Calculated properties

(10-11)-oriented rhombohedral indium(III) oxide surface, 9.2 Å thick film | SCAN | E_vac − E_CBM: 5.71 eV; vs experiment: In2O3 (Ia-3): electron affinity = 4.5 eV
rock-salt PbSe in Fm-3m, (001) surface, 6.2 Å film | SCAN | E_vac − E_CBM: 3.08 eV; vs experiment: PbSe (Fm-3m): electron affinity = 4.2 eV
(110)-oriented half-Heusler NiSiTi surface, 7.8 Å thick film | DFT (PBE) | E_vac − E_CBM: 3.94 eV
anhydrite (CaSO4) in Cmcm, (001) surface, 10.5 Å film | r2SCAN meta-GGA | E_vac − E_CBM: 1.13 eV
(100)-oriented tetragonal Ge3Si2Sn surface in I-4m2, no. 119, 4.1 Å layer with hydrogen surface passivation | DFT (PBEsol) | E_vac − E_CBM: 3.29 eV
(110)-oriented orthorhombic MoReS2Te2 surface in Imm2, no. 44, 10.0 Å thick film | DFT (PBE) | E_vac − E_CBM: 4.51 eV
CdZnSe2 in P3m1, (11-20) surface, 8.4 Å film | DFT (PBEsol) | E_vac − E_CBM: 4.22 eV
hieratite (potassium fluorosilicate), (110)-oriented surface, 5.7 Å thick film | r2SCAN+D4 | E_vac − E_CBM: 0.81 eV